* the reaction CH3CH2C(C)O* + O* → CH3CHC(C)O* + OH* on Mo(321): RPBE//rev-vdW-DF2 barrier height from the separately adsorbed reactants 1.45 eV